When Sr₃MgPtO₆ (R3̄c, no. 167) (+1.6% strain applied along the [11̄00] axis) is calculated with DFT-LDA, the lattice parameter a is 9.579 angstrom, the unit-cell edge length c is 10.98 angstrom, the mass per unit volume is 6.673 g/cm^3, the average nearest-neighbor distance is 2.137 angstrom, the minimum distance from Mg to its nearest neighbors is 2.137 angstrom and the longest Mg bond length in the first coordination shell is 2.150 angstrom. Experimentally, unstrained Sr3MgPtO6 (K4CdCl6 type, R-3c) has a = 9.648, c = 11.117 Å (powder, X-ray Rietveld refinement).

We ran DFT (PBEsol) on Ba₂ZrTiO₆ (Amm2, no. 38) and found that its lattice parameter a is 8.087 angstrom, its unit cell dimension b is 5.850 angstrom, its unit-cell edge length c is 5.886 angstrom, its mass per unit volume is 6.079 g/cm^3, its average nearest-neighbor distance is 2.126 angstrom and its minimum distance from O to its nearest neighbors is 1.846 angstrom.